r²SCAN gives C substituting for N (site 2 of 3) in Hf5TiN6 [P-3m1] (4.17% C) a density of states within about 0.4 eV of the Fermi level of 0.304 states/eV per atom.
AM05 gives HfN4NbTa2 [No. 187] a density of states within about 0.4 eV of the Fermi level of 0.230 states/eV per atom.